DFT results

β-Si3N4(0001):NH2,NH (6.0 and 6.0 nm⁻²) with 0.7 nm⁻² HF then added, recoil ejection of SiF(NH2) from the surface, whole SiF(NH2) group kicked along the outward surface normal, 2 Si–N bonds to the surface, group's Si atom 1.57 Å below the topmost atom, 1.50 nm² cell, 0 K | r2SCAN | mean length of its Si-N bonds to the surface (before the kick): 1.70 Å | Si-N bond length within the group (before the kick): 1.70 Å | Si-F bond length within the group (before the kick): 1.62 Å | mean N-H bond length within the group (before the kick): 1.02 Å | total Bader charge of the group (before the kick): 1.50 e | Bader charge of the kicked Si (before the kick): 3.12 e